compound; space group; theory; real relative permittivity (n² − k²) at 633 nm; optical dielectric constant (imaginary part, 633 nm)
SrPd2As; Pnma; r2SCAN meta-GGA; 6.1; 14
Ni₃Hf₄As₈; P-4m2, no. 115; r2SCAN meta-GGA; -2.6; 21
AuIrLa₂; R-3m, no. 166; r2SCAN meta-GGA; -7.9; 17
GaY₄PTe₂; P2/m, no. 10; r²SCAN+rVV10; 4.6; 7.3
Zr3PtC; Cmcm; r2SCAN meta-GGA; -2.0; 20
Pt₃La₂; Cmce, no. 64; r2SCAN meta-GGA; 5.7; 16
WB₄ (tungsten tetraboride); P6₃/mmc, no. 194; r2SCAN meta-GGA; 3.7; 27
ScIrBi; F-43m; r2SCAN meta-GGA; 14; 5.2
HfAsSe; Immm, no. 71; r2SCAN meta-GGA; 5.1; 15
Sc3Cu6Ga5; Immm; r2SCAN meta-GGA; -7.0; 15
InCoHf₂; C2/m, no. 12; r2SCAN meta-GGA; 0.01; 19
Bi₂AuPd₂; Immm, no. 71; r2SCAN meta-GGA; -7.3; 24